one-shot HSE06 on r2SCAN+rVV10 orbitals and geometries predicts that a polar o-phase (Pca21) Hf0.5Zr0.5O2 (001) film with 6 layers of metal ions and vacuum on both sides (polar axis c, Hf and Zr in alternate planes, 1×2 cell, with 2 × (OH⁻ added on the positive face and H⁺ added on the negative face), doped with 1 Ce for Hf per 53 Å² cell, dopants in the outermost cation layer at the polarization's positive face) (remark: not checked against measurements) has an incorporation energy per Ce dopant from fluorite-structure CeO2, with monoclinic HfO2 as by-product of -0.258 eV per Ce.